Calculated properties

MACE-MPA-0 (machine-learned potential) gives Hf₄Mn₂Fe₃Co₃ (P1̄) a formation energy of -0.35 eV/atom.
r²SCAN predicts that SrSn₄Se₄S (Immm) has a formation energy of -0.79 eV/atom.